Computed values

formula & space group & system & functional & result & experimental value \\
\hline
NaInSe$_{2}$ (sodium indium selenide) & R$\bar{3}$m, rhombohedral & arsenic substitutional on selenium, 1/14 substitution & DFT-PBEsol & a 3.950 angstrom; unit-cell parameter c 21.11 angstrom; average of the 6 shortest interatomic distances from the doping site 2.878 angstrom; ΔV/V (per-atom volumes) 0.275 % & - \\
monoclinic KO$_{3}$Cl & - & - & PBEsol+D3(BJ) & ΔE$_{f}$ -0.86 eV atom⁻¹ & formation enthalpy = -93.5 kcal/mol (298 K) \\